Within r2SCAN-D4//ωB97X-D3(BJ), NbO2⁺ formation from gas-phase NbO2Cl (e⁻ + NbO2Cl → NbO2⁺ + Cl + 2e⁻) (remark: not checked against measurements) is found to have a thermodynamic energy threshold E_thr at 0 K of 12.61 eV.
Within B2GP-PLYP-D3(BJ)//ωB97X-D3(BJ), the gas-phase dissociative electron attachment e⁻ + Ni(CO)2(CNMe) → Ni(CO)2 + CNMe⁻ (as loosely held pieces) (CNMe: methyl isocyanide) (remark: not checked against measurements) is found to have a thermodynamic energy threshold E_thr at 0 K of 2.11 eV.
Within B2GP-PLYP-D3(BJ)//ωB97X-D3(BJ), the electron-impact fragmentation of AlH(PH3) gas into the anion AlH⁻ and the cation PH3⁺ (remark: not checked against measurements) is found to have a thermodynamic energy threshold E_thr at 0 K of 9.82 eV.
Within PBE0-D3(BJ)//ωB97X-D3(BJ), the gas-phase dissociative ionization e⁻ + SiMe(SH) → SiMe + SH⁺ + 2 e⁻ (remark: not checked against measurements) is found to have a thermodynamic energy threshold E_thr at 0 K of 14.13 eV.